Calculated properties

Compound, System, Functional, Remark, Defect formation energy at the valence band maximum (q = -5) [eV]
2H-MoSe2, "Li_Mo center, in the growth that favours it most, with chemical potentials relative to the elements of -2.13 eV for Li and -2.27 eV for Mo", r2SCAN+rVV10 with HSE06 band edges, the defect may not keep this charge in a larger cell; an unsure finite-size correction; not checked against measurements, 9.86